Calculated properties

With DFT (r2SCAN), we obtain for V₃Sn in Pm-3n a Drude plasma energy ħΩ_p of 0.48 eV, a v_F,rms of 1.08 ×10⁵ m/s and a ρλ of 253 ×10⁻¹⁶ Ω m². With r2SCAN shifted to the HSE06 gap, we obtain for Rb₂Li₄Gd₄S₉ in C2/m a refractive index at 589 nm normal to the bc plane of 2.24, a RI at 589 nm (along b) of 2.32 and a real part of the refractive index for E ∥ c at 589 nm of 2.33.